DFT results

| Formula | Space group | System | Theory | Remark | Result |
|---|---|---|---|---|---|
| Zn diffusion along the Σ11 (113)[1-10] symmetric tilt grain boundary in fcc Cu | - | - | GGA-PBEsol | the same calculation in r2SCAN missed its lab check | migration barrier of the pair of substitutional Zn and a vacancy on Cu sites (along [1-10]) 0.38 eV; migration barrier of the pair of substitutional Zn and a vacancy on Cu sites (along [33-2]) 0.87 eV; migration barrier of the Zn interstitial or interstitialcy (along [1-10]) 0.64 eV; migration barrier of the Zn interstitial or interstitialcy (along [33-2]) 0.65 eV |
| Nb4N3 | No. 139 | Cr diffusion via vacancies, Nb-site substitutional–vacancy pair, vacancy also on the Nb site | optB86b-vdW on r²SCAN geometries | not checked against measurements; activation energies built on it missed their lab check | migration barrier (within the (001) plane) 3.09 eV; upper bound on the migration barrier (in all three dimensions) 3.95 eV; top of the highest hop in which the guest moves (above the lowest guest-vacancy pair) 1.90 eV |
| Ga-Zn-O in the amorphous phase (Ga:Zn at. ratio 1:5) | - | Zn atom (with a share of the trapped electrons; neighbours O at 1.92, 1.99 and 2.26 Å; nearest metal Zn at 2.49 Å; 3.47 Å from the defect) at interstitial H (charge -1; as a hydroxyl; nearest metals Zn at 2.4 Å, Zn at 2.4 Å, Zn at 2.5 Å, Ga at 2.6 Å and Zn at 2.8 Å) | r²SCAN ΔSCF | not checked against measurements; a learned potential made the glass; metals trap two of the electrons, and in HSE06 such forms are almost never as stable as charge +1; without the cell's charged background, about 0.2 eV higher per unit of positive charge | core-level Zn 2p binding-energy shift (relative to its element's mean in the defect-free film) 0.01 eV |
| corundum (Al2O3) | - | Ge-La pair (Ge(Al)–La(Al)), charge +2, spin 1/2, about C1 symmetry, nucleus: O with 4 Al at 1.84 to 1.98 Å, 2.74 Å from the atom with the most spin | r²SCAN on HSE06 geometries | - | quadrupole coupling eQVzz/h of ¹⁷O 2.03 MHz; net spin on the atom (in its Voronoi cell) 0.032 electrons |
| near-interface Si dangling bond with three C neighbours at nitrided SiO2 on the (0001) and (000-1) faces of 4H-SiC | - | 0.7 Å into the 4H-SiC from interface 1, the Si face, (0001), of 4H-SiC against nitrided SiO2, total charge 0, reaction: Si-H + HF → Si-F + H2 | HISS + transition-state theory with a kT/h prefactor | one path at one site in one model; the products have a lower arrangement; not checked against measurements | log10 of the zero-point-corrected reverse rate per second (at 125 °C) -22.1; log10 of the zero-point-corrected reverse rate per second (at 400 °C) -7.5 |
| rutile GeO2 (P42/mnm) with a 6.25% Ce fraction on the Ge sublattice (2.2×10²¹ cm⁻³) | - | periodic array of neutral dopants, at the undoped r2SCAN lattice, site symmetry mmm | r²SCAN | not checked against measurements; another form is close in energy, and other methods may prefer it | lattice strain along c if the cell were freed 1.627 %; lattice strain perpendicular to c if the cell were freed 1.288 %; linear lattice strain per dopant density 6.26 Å³; calculated change in the band gap from the dopants' lattice strain alone -0.592 eV |
| alpha-quartz SiO2 | P3221 | S on O's site next to interstitial O, charge -1, spin 1/2, about C1 symmetry, nucleus: Si with 4 O at 1.59 to 1.64 Å, 2.89 Å from the atom with the most spin | HSE06 | this charge is never the stable one | net spin on the atom (in its Voronoi cell) -0.004 electrons; net s spin on the atom (in its PAW sphere) -0.002 electrons; net p spin on the atom (in its PAW sphere) -0.004 electrons; net d spin on the atom (in its PAW sphere) -0.002 electrons |
| F-covered Si(111) at 15.6 F atoms/nm², starting from the clean (2×2) reconstruction with adatoms and rest atoms | - | reaction 1/2 F2(g) → F(surface), cell area 1.53 nm² | RPBE//r²SCAN+rVV10 | r2SCAN+rVV10 missed its lab check on metals; a rebuilt layer, which a real surface needn't reach | mean reaction energy (from zero up to this coverage) -3.99 eV; mean reaction energy (from 11.7 per nm² up to this coverage) -3.37 eV |
| F_O in amorphous In-Ga-Zn-O (In:Ga:Zn = 1:3:6) | - | avg. over sites | DD-PBE0 + transition-state theory with r²SCAN prefactors | a learned potential made the glass; not checked against measurements; a lower hop is often missed; one hop doesn't show how mobile it is | log10 of the lowest-barrier hop's rate per second (charge +1, F moves to another place, at 100 °C) -5.8; log10 of the lowest-barrier hop's rate per second (charge +1, F moves to another place, at 250 °C) -0.4; log10 of the lowest-barrier hop's rate per second (charge +1, F moves to another place, at 400 °C) 2.5 |
| amorphous In-Ga-Zn oxide (In:Ga:Zn = 4:1:1) | - | metal with a share of the trapped electrons at interstitial H (charge -1; with two electrons trapped on metals) | r²SCAN ΔSCF | not checked against measurements; a learned potential made the glass; some sites may ionize in a larger cell; some sites aren't minima in HSE06; most sites include a lasting rearrangement of the glass; most sites are probably less stable than at charge +1 | scatter (1σ) of the core-level In 3d binding-energy shift (over 46 sites where that is In) 0.33 eV |
| clean Pt(111) surface | - | F atom (bonded to C; one of 6 alike) of intact adsorbed hexafluoroacetylacetone (enol), surface concentration Γ = 0.94 nm⁻² | r²SCAN on r²SCAN+rVV10 geometries | - | Bader charge of F (ground state) -0.67 e; Bader charge of F (with the core hole, counting its charge) 0.05 e; adsorbate's gain of Bader electrons with the core hole (which overstates the charge transfer) 0.49; range of the initial-state F 1s shifts over the like atoms (highest less lowest) 0.52 eV |
| solid Mg(C2H12B2N)2(thf) (C2H12B2N has SMILES [BH3-][N+]([BH3-])(C)C) | - | molecular crystal, space group Cc, 2 formula units per primitive cell | r²SCAN+rVV10//rev-vdW-DF2 | the same calculation in rev-vdW-DF2 missed its lab check on differences between like compounds | sublimation enthalpy at 298 K 114.0 kJ/mol |